formula; case; theory; mean Bader charge of La [e]; mean Bader charge of Hf [e]; mean Bader charge of Zr [e]; mean Bader charge of O [e]
polar orthorhombic (Pca21) Hf0.5Zr0.5O2 with La on 6.25% of the cation sites and compensating vacancies on 1.56% of the O sites; clamped to the polar phase's (111) plane at -2% biaxial strain, in its own lowest orientation, one quasi-random Hf15Zr15La2O63 cell; r2SCAN+rVV10; 2.13; 2.72; 2.68; -1.35